Mn2AlO2F3 in Pc by r²SCAN+U -> V/N 11.7 Å^3/atom
Mg2In2O5 in P1, no spin by r²SCAN+U -> ΔEf -2.37 eV/atom
TeI2 in I41/amd by r²SCAN+rVV10 -> net magnetic moment μ 0.00 μB/atom
Fe2PdSb6 in P21/c, double counting: fixed, bands: r2scan, kelvin: 600 by r²SCAN+DMFT at 600 K with a fixed double counting, paramagnetic -> Eg (DMFT, paramagnetic) 0.0 eV, largest dynamically screened local magnetic moment along a single axis in the paramagnetic phase (DMFT) 0.45 Bohr magnetons, largest DMFT instantaneous on-site magnetic moment (z component) 1.72 Bohr magnetons
WO3(NO)(NO3) in Cm by r²SCAN+rVV10 -> V/N 13.6 Å^3/atom
NbC6 in P6/mmm by DFT (r2SCAN) -> ΔEf 0.35 eV/atom
TiTc3O12 in R3 by DFT (r2SCAN) -> ΔEf -1.70 eV/atom
Zr2VFe3 in P63/mmc by DFT (PBEsol) -> V/N 14.1 Å^3/atom
AlPO4 in P-6m2 by SCAN -> ΔEf -2.17 eV/atom; vs measured: AlPO4 (phase not stated): formation enthalpy -1733.8 kJ/mol (single crystal, 298 K)
NaNi3O6 in Cm by r²SCAN+U+rVV10 (remark: the magnetic order is undecided) -> net magnetic moment μ 0.10 μB/atom
BaMnFe4O8 in P-31m, transition: Curie by HSE06 fit to orders -> θCW (HSE06, fit to magnetic configurations) -1414 K
Mn2BeSi3 in P4mm by DFT (r2SCAN) -> V/N 10.5 Å^3/atom
Be6SiC4 in P-4m2 by DFT (r2SCAN) -> shear modulus 232 GPa, E 510 GPa
BaNiC2 in P4/mmm by DFT (r2SCAN) -> volumetric mass density 4.30 g/cc, crystal binding energy relative to isolated atoms 5.59 eV/atom, total DOS at the Fermi energy 0.132 per eV per atom
Mg2O(CN2) in P-4m2 by r²SCAN+rVV10 -> net magnetic moment μ 0.00 μB/atom
Ca4MgFe8O17 in C2 by r²SCAN+U -> ΔEf -2.23 eV/atom
BaWC2 in Cmce by r²SCAN+rVV10 -> V/N 19.8 Å^3/atom
NbMn2AlC2 in P63/mmc, (10-12) face by DFT (r2SCAN) -> electron work function 4.09 eV
Mg2TaO4 in P1 by DFT (r2SCAN) -> maximum local magnetic moment 0.21 Bohr magnetons, spontaneous magnetization 0.00 T, energy change from FM to the most stable non-FM ordering -11 meV per magnetic atom
CuInSn2SiN4 in P21/c by r²SCAN+rVV10 -> volumetric mass density 6.51 g/cc, signed distance to the hull of all other phases (positive above) 148 meV atom⁻¹, crystal binding energy relative to isolated atoms 4.44 eV/atom
ordered BeSe0.5S0.5 in I-42d by DFT (r2SCAN) -> net magnetic moment μ 0.00 μB/atom
NaBaHgSb in P4/nmm by DFT (r2SCAN) -> shear modulus 20 GPa, E 48 GPa
LaMg2MnP3 in P63/mmc by r²SCAN+rVV10 -> V/N 22.9 Å^3/atom
LiMn2In in F-43m by DFT (r2SCAN) -> net magnetic moment μ 0.07 μB/atom
ReN2 in P4/mbm by DFT (r2SCAN) -> V/N 8.4 Å^3/atom
La8Ir5Cu in I-4 by DFT (r2SCAN) -> shear modulus 17 GPa, E 47 GPa
ScTi4N5 in R-3m by DFT (r2SCAN) -> calculated Eg 0.00 eV
CsSi in I41/acd, (100) face by DFT (r2SCAN) (remark: may be polar) -> surface energy σ 0.26 J/m²
Mn3MoO6 in R3 by r²SCAN+U -> compression modulus 132 GPa
Ga3RhO6 in R3 by r²SCAN+rVV10 -> net magnetic moment μ 0.00 μB/atom
La12Fe6Sn in Im-3 by DFT (PBEsol) -> calculated Eg 0.00 eV
Nb3Ge5 in Immm by DFT (r2SCAN) -> ΔEf -0.30 eV/atom